| Formula | Space group | System | Method | Remark | Result | lab value |
|---|---|---|---|---|---|---|
| orthorhombic germanium monotelluride | Fmmm, no. 69 | - | mBEEF | - | mean density of states in a window of roughly ±0.4 eV centred on E$_F$ 0.281 states/eV per atom | - |
| GeSi2 | Pmna | neutral Si vacancy (next to 1 Ge and 3 Si), 24-atom cell, Si-rich | DFT-PBEsol | - | energy of formation 2.41 eV | - |
| monoclinic Ga$_6$N$_3$P$_2$As | Pm, no. 6 | neutral nitrogen vacancy defect (site 3 of 3), 24-site supercell, all Δμ = 0 relative to the elemental phases | DFT-HSE06 | doubtful: it includes the strain energy of another functional's geometry | energy of formation 2.17 eV | - |
| monoclinic Ti$_3$CuAl$_2$ | P2/m, no. 10 | substitutional cobalt impurity at the copper site, 1 of 4 replaced | DFT-r2SCAN | - | lattice parameter a 4.832 Å; b-axis length 5.513 Å; c-axis length 6.861 Å; mean dopant–neighbour distance over the 12 closest atoms 2.737 Å; atomic volume change ΔΩ/Ω$_0$ -0.814 % | - |
| monoclinic Rb$_2$In$_2$As$_2$O | C2/m, no. 12 | substitutional sulfur impurity at the oxygen site, 1 of 4 replaced | DD-r2SCANH | - | calculated largest E$_g$ near the Fermi energy 1.778 eV; calculated energy gap between occupied and unoccupied states 1.778 eV | - |
| Sr3PbTe4 | P4/mmm | (110) surface, 16.4 Å film | DFT-PBEsol | - | electron affinity χ 3.16 eV | - |
| tetragonal Zr$_2$Pd$_2$AlSb | I-42d, no. 122 | - | DFT-r2SCAN | doubtful | harmonic mean of the directional hole effective masses 0.914 m₀ | - |
| orthorhombic Mn$_3$FePt$_2$Ni$_6$ | Pmm2, no. 25 | substitutional silver impurity at the manganese site (next to 1 Fe, 8 Ni and 3 Pt), 1 of 6 replaced | DFT-PBEsol | - | mean density of states in a window of roughly ±0.4 eV centred on E$_F$ 1.121 states/eV per atom; spin polarisation of the electronic states near the Fermi level 7.39 %; total spin moment m$_s$ of the cell 28.71 μB; largest atomic spin magnetic moment 3.253 μB | - |
| MgZn2N2 | P-3m1 | - | HSEsol | - | calculated VBM–CBM gap 1.45 eV | - |
| RuIr$_3$Co | - | (001) film, ~10 Å thick, indexed on the ordered crystal's axes, outermost Ir replaced by Ni | DFT (LDA) | - | vacuum work function 4.85 eV | - |
| YCo2P2 | P4/nmm | (100) surface, 3.9 Å film | DFT-r2SCAN | doubtful | magnetic moment per atom 0.27 Bohr magnetons per atom | - |
| rhombohedral Co$_2$CuAl$_2$ | R-3m, no. 166 | neutral copper vacancy defect, 35-site supercell | PBEsol+DMFT | - | largest long-lived d-shell local moment in the paramagnetic state 0.604 μB; instantaneous d-shell moment (maximum over sites) 1.529 μB | - |
| hexagonal Cu$_2$Si(10-10) | P-62m, no. 189 | 9.9 Å thick | DFT-PBEsol | - | vacuum work function 4.80 eV | - |
| ZnVO3 | P-1 | (001) surface, 15.0 Å film | r2SCAN+rVV10 | - | electron affinity χ 4.32 eV | - |
| VPtSe4 | C2/m, monoclinic | atomically thin sheet, 2 layers | rVV10 | - | magnetic moment per atom 0.16 Bohr magnetons per atom | - |
| triclinic K$_2$GeSe$_3$ | P-1, no. 2 | substitutional phosphorus impurity at the selenium site (site 1 of 3), 1 of 18 replaced | DFT-r2SCAN | - | total spin moment m$_s$ of the cell 1 μB; largest atomic spin magnetic moment 0.417 μB | - |
| keatite (silicon dioxide) | - | substitutional sulfur impurity at the oxygen site (site 1 of 3), 1 of 24 replaced | DFT-HSE06 | - | calculated largest E$_g$ near the Fermi energy 6.090 eV; calculated energy gap between occupied and unoccupied states 6.090 eV | undoped SiO2 (hexagonal, P3121): band gap = 8.9 eV (direct) |
| CuInTe2 | I-42d | Pb substituting for Cu, 1 in 8 | DFT-HSE06 | doubtful | substitution energy E$_{sub}$ 1.86 eV | - |
| hexagonal Hf$_6$PdGa$_2$(10-10) | P-62m, no. 189 | 20.2 Å thick | DFT-HSE06 | doubtful: it includes the strain energy of another functional's geometry | surface energy γ 2.06 J/m^2 | - |
| Nb2W | I4/mmm | - | DFT-r2SCAN | - | mean density of states in a window of roughly ±0.2 eV centred on E$_F$ 0.957 states/eV per atom; average electron speed at the Fermi level 5.350 10⁵ m/s | - |
| monoclinic Sc$_3$NO$_3$ | P2$_1$/m, no. 11 | substitutional hydrogen impurity at the oxygen site (site 3 of 3), 1 of 12 replaced | DFT-r2SCAN | - | substitution energy E$_{sub}$ 5.67 eV | - |
| tetragonal europium hydride bromide(100) | P4/nmm, no. 129 | 10.1 Å thick | DFT-PBEsol | - | surface energy γ 0.59 J/m^2 | - |
| monoclinic AuAsO$_3$ | C2/m, no. 12 | substitutional fluorine impurity at the oxygen site (2-fold site), 1 of 24 replaced | r2SCAN+SOC | - | calculated energy gap between occupied and unoccupied states 0.000 eV | - |
| monoclinic Ba$_2$Zn$_3$In$_2$ | C2/m, no. 12 | substitutional gallium impurity at the zinc site (4-fold site), 1 of 12 replaced | DFT-PBEsol | - | mean density of states in a window of roughly ±0.4 eV centred on E$_F$ 0.716 states/eV per atom | - |